| Crystal | Space group | Functional | Result |
|---|---|---|---|
| Co4Pt23 | P-31m | r²SCAN | volumetric mass density 19.58 g/cm3; signed distance to the hull of all other phases (positive above) 27 meV/atom; energy of cohesion 5.61 eV atom⁻¹; total density of states (TDOS) at EF 1.06 per eV per atom |
| CsNa2Ba2H4I2Cl | I4/mmm | r²SCAN | volumetric mass density 3.86 g/cm3; energy of cohesion 2.84 eV atom⁻¹ |